Q: What does r²SCAN give for SiC (silicon carbide) [F-43m] (under a constant hydrostatic pressure of 8 GPa, in tension along [100], other stresses relaxed, stress and strain counted from the hydrostatic state)?
A: The separation of the silicon–carbon neighbours most extended by the load at 12.5% applied tensile strain is 1.918 Å, the separation of the silicon–carbon neighbours most extended by the load at 15% applied tensile strain is 1.933 Å, the separation of the silicon–carbon neighbours most extended by the load at 17.5% applied tensile strain is 1.948 Å, the separation of the silicon–carbon neighbours most extended by the load at 20% applied tensile strain is 1.965 Å, the separation of the silicon–carbon neighbours most extended by the load at 22.5% applied tensile strain is 1.981 Å and the separation of the silicon–carbon neighbours most extended by the load at 25% applied tensile strain is 2.000 Å.